First-principles data

[PBE0-D4//rev-vdW-DF2] gaseous ZnCl2 in the saturated vapor over solid ZnCl2, layered form in space group P42/nmc, primitive cell containing 2 formula units (remark: the same calculation in rev-vdW-DF2 missed its lab check on differences between like compounds; melting and decomposition are ignored): mole fraction (at the temperature where the vapor pressure is 1 Torr) = 0.99